First-principles data

* β-MnO$_{2}$: SCAN net magnetic moment μ 0.00 Bohr magnetons per atom
* Cd$_{2}$SSe (space group Cm): PET-OMAD-S (machine-learned potential) ΔE relative to the Cm ordered structure (44% unlike pairs) 1.412 meV per atom
* ZnHgTe2 (space group P3m1), on the lattice of CdHgTe2: PBEsol elastic tensor component C$_{44}$ 14.86 GPa, Poisson's ratio ν$_{H}$ in the Hill approximation 0.244, longitudinal acoustic velocity (polycrystalline average) 2.793 km s⁻¹, polycrystalline transverse sound velocity 1.624 km s⁻¹, elastic Debye temperature θ$_{D}$ 164.9 K
* Cd$_{3}$Be$_{3}$S$_{4}$Se$_{2}$ (space group P3m1): revTPSS calculated E$_{g}$ (direct) 1.069 eV